First-principles data

SbSr in P6_3/mmc, No. 194 by r2SCAN+rVV10 => shear modulus of elasticity 21.2 GPa, modulus of elasticity 53.6 GPa, Poisson ratio (ν) 0.26, density ρ 4.73 g/cm^3, inverse volume compressibility 37.5 GPa, universal anisotropy 0.40